DFT results

With r²SCAN+rVV10//rev-vdW-DF2, we obtain for the reaction Rh(EtCp)(cod)* + O* → Rh(EtCp)* + cyclo[CH(O)CH2CH2CHCHCH2CH2CH]* on Rh(211) precovered with 7.9 O per nm² (1.78 nm² cell, cod: 1,5-cyclooctadiene) (remark: the same calculation in rev-vdW-DF2 missed its lab check on clean surfaces' barriers; the barrier may be too high, as the path starts above the reactants' lowest state; the layer rearranges into a higher form than its reference, and a lower one may exist; the clean surface was searched harder than the layer; only an estimate, as no saddle converged; the slab's lower magnetic state isn't used; it binds differently on the clean surface; the clean surface's cell may differ in width; the clean surface's value is doubtful) a transition-state destabilization relative to the clean surface, both energies referenced to the gas (positive = less stable) of 3.27 eV. Calculations on the reaction N2H4* → NH2NH* + H* on Ru(0001) precovered with 1.3 dmpd per nm² (1.59 nm² cell, dmpd: 2,4-dimethylpentadienyl) with optB88-vdW//rev-vdW-DF2 (remark: the same calculation in rev-vdW-DF2 missed its lab check on clean surfaces' barriers; the clean surface's cell may differ in width) yield a transition-state destabilization relative to the clean surface, both energies referenced to the gas (positive = less stable) of 0.26 eV.